DFT results

K3(BF4)F2 (space group Cmc21) by DFT-r2SCAN → volume 17 Å³/atom